First-principles data

| compound | symmetry | system | method | remark | result |
|---|---|---|---|---|---|
| AlZrSc | I4mm, #107 | (100) surface plane, 11.0 Å slab | r2SCAN+SOC | doubtful: it includes the strain energy of another functional's geometry | surface energy γ 1.8 J/m² |
| CuAu-type copper indium sulfide | - | Pt atom occupying an In lattice site (Pt<sub>In</sub>), 1 out of 8 | PBEsol+SOC | doubtful | total spin moment per cell 0.245 μ_B; largest atomic spin magnetic moment 0.075 μ_B; maximum on-site orbital magnetic moment (absolute value) 0.027 μ_B |